Q: What does r2SCAN+rVV10 give for non-polar orthorhombic (Pbcn) HfO2 with Sc on 6.25% of the cation sites, compensating vacancies on 1.56% of the O sites and uncompensated vacancies on 1.56% of the O sites (zero pressure, one Hf30Sc2O62 SQS)?
A: The cell volume normalised by the number of cation sites is 36.23 Å3.

Q: What does r2SCAN+rVV10 give for the antipolar o-phase of HfO2 with space group P 2_1/b 2_1/c 2_1/a (Pbca) (0% biaxial strain relative to the polar phase's (101) plane, lowest-energy orientation for this phase)?
A: The cell volume normalised by the number of cation sites is 33.00 Å3 and the average biaxial film stress σf (compressive negative) is 1.3 GPa.

Task: estimate the r2SCAN+rVV10 result for layered hexagonal (held flat) ZnO with Mg on 16.7% of the cation sites (clamped to the wurtzite phase's (0001) plane at +2% biaxial strain, one quasi-random Zn40Mg8O48 cell).
Answer: cell volume normalised by the number of cation sites 21.74 Å3, lattice constant ratio (c/a) 1.402 and average biaxial film stress σf (compressive negative) -12.4 GPa

Task: estimate the r2SCAN+rVV10 result for polar orthorhombic (Pca21) ZrO2 (-1% biaxial strain relative to the polar phase's (001) plane, lowest-energy orientation for this phase).
Answer: cell volume normalised by the number of cation sites 33.44 Å3 and average biaxial film stress σf (compressive negative) -4.8 GPa

Q: What does r2SCAN+rVV10 give for Ce-substituted Pca2₁ HfO2, 6.25% of cation sites ((111) thin film, in-plane biaxial strain +1%, one Hf30Ce2O64 quasirandom supercell, homogeneous ferroelectric switching with the path passing through the tetragonal polymorph)?
A: The volume per cation site (TS) is 33.84 Å3 and the theoretical band-gap energy (at the transition state) is 2.63 eV.

Q: What does r2SCAN+rVV10 give for layered hexagonal (held flat) GaN with Mg on 4.17% of the cation sites and Hf on 4.17% of the cation sites (stress-free, one quasi-random Ga44Mg2Hf2N48 cell)?
A: The cell volume normalised by the number of cation sites is 22.46 Å3 and the lattice constant ratio (c/a) is 1.405.

Task: estimate the r2SCAN+rVV10 result for polar orthorhombic (Pca21) Hf0.5Zr0.5O2 (cell relaxed to zero stress, single Hf16Zr16O64 SQS, all units switched together through Pbcm, oxygen penetrating the cation planes).
Answer: volume per cation site (TS) 32.64 Å3 and theoretical band-gap energy (at the transition state) 4.68 eV

Task: estimate the r2SCAN+rVV10 result for antipolar orthorhombic (Pbca) Hf0.5Zr0.5O2 with Sc on 18.8% of the cation sites and compensating vacancies on 4.69% of the O sites (stress-free, one quasi-random Hf13Zr13Sc6O61 cell).
Answer: cell volume normalised by the number of cation sites 33.11 Å3

Task: estimate the r2SCAN+rVV10 result for wurtzite AlN with Gd on 16.7% of the cation sites ((0001) film at 0% biaxial strain, one quasi-random Al40Gd8N48 cell, lowest unconstrained path found for polarization reversal in 48 formula units) (remark: 4f levels left out).
Answer: volume per cation site (TS) 23.44 Å3, transition-state c/a ratio 1.610 and theoretical band-gap energy (at the transition state) 3.34 eV

Task: estimate the r2SCAN+rVV10 result for antipolar orthorhombic (Pbca) ZrO2 with Ca on 3.12% of the cation sites and compensating vacancies on 1.56% of the O sites (clamped to the polar phase's (001) plane at +1% biaxial strain, in its own lowest orientation, one quasi-random Zr31CaO63 cell).
Answer: cell volume normalised by the number of cation sites 34.09 Å3 and average biaxial film stress σf (compressive negative) 2.7 GPa

Q: What does r2SCAN+rVV10 give for polar Pca2₁ HfO2 containing Fe on 18.8% of cation sites together with compensating O-site vacancies on 4.69% of O sites (zero pressure, one Hf26Fe6O61 SQS)?
A: The cell volume normalised by the number of cation sites is 32.58 Å3, the average anion off-centering along the polar direction, relative to the fluorite sites is 0.227 Å and the overall spin moment of the cell obtained from a parallel-spin initial guess is 30 Bohr magnetons.

Task: estimate the r2SCAN+rVV10 result for wurtzite-structure AlN containing 8.33 at.% magnesium and 8.33 at.% silicon relative to total cations ((0001) film, εxx = εyy = -2%, single SQS cell (Al40Mg4Si4N48)).
Answer: cell volume normalised by the number of cation sites 20.26 Å3, lattice constant ratio (c/a) 1.654, average internal structural parameter u 0.3762 and average biaxial film stress σf (compressive negative) -10.1 GPa